PBEsol predicts that the (11-20) CrHf2CN2 surface in P3m1 (4.8 Å thick) has a N(E) within ~0.2 eV of E_F of 0.468 states/eV per atom, a spin polarization around the Fermi energy of 17.92 % and a max. atomic spin moment m_s of 1.725 Bohr magnetons. RPBE+D3 gives the (110) surface of AuLiGa in F-43m (19.1 Å film) a N(E) within ~0.2 eV of E_F of 0.386 states/eV per atom. PBEsol gives TiW in Cmmm a N(E) within ~0.2 eV of E_F of 1.344 states/eV per atom and an average Fermi velocity of 4.212 10⁵ m/s. PBE gives the (10-10) surface of MoAl5 in P6322 (8.5 Å film) a N(E) within ~0.2 eV of E_F of 0.528 states/eV per atom. r²SCAN predicts that the (110) TaVRu2 surface in P4/mmm (10.3 Å thick) has a N(E) within ~0.2 eV of E_F of 0.955 states/eV per atom. optB88-vdW gives the (0001) Re3Ni surface in P63/mmc (4.4 Å thick) a N(E) within ~0.2 eV of E_F of 1.347 states/eV per atom. r²SCAN gives the (11-20) AuNiPdSn surface in P3m1 (4.0 Å thick) (remark: doubtful) a N(E) within ~0.2 eV of E_F of 0.620 states/eV per atom. PBEsol predicts that the (010) WPtNi surface in Imm2 (7.5 Å thick) has a N(E) within ~0.2 eV of E_F of 1.063 states/eV per atom. PBE predicts that the (11-20) surface of HfZr in P-6m2 (4.8 Å film) has a N(E) within ~0.2 eV of E_F of 1.244 states/eV per atom. MS2 predicts that VSn2S2Se4 in C2/m has a N(E) within ~0.2 eV of E_F of 0.405 states/eV per atom, a spin polarization around the Fermi energy of 56.78 % and a max. atomic spin moment m_s of 1.423 Bohr magnetons. PBE predicts that Ag2GaSn in P-6m2 has a N(E) within ~0.2 eV of E_F of 0.379 states/eV per atom. PBEsol gives the (110) Zr2PdZn surface in P4/mmm (9.5 Å thick) a N(E) within ~0.2 eV of E_F of 1.234 states/eV per atom. PBE gives a free-standing 2D crystal of indium antimonide (InSb) in P4/nmm (2-layer) (remark: doubtful: the k-mesh, or the interpolation on it, may be too coarse) a N(E) within ~0.2 eV of E_F of 0.127 states/eV per atom. WC gives PdSi in P213 a N(E) within ~0.2 eV of E_F of 0.303 states/eV per atom. PBEsol predicts that the (100) rutile-type iridium oxide surface (13.5 Å thick) has a N(E) within ~0.2 eV of E_F of 0.709 states/eV per atom. PBEsol gives the (001) bcc tantalum surface (10.0 Å thick) a N(E) within ~0.2 eV of E_F of 0.824 states/eV per atom.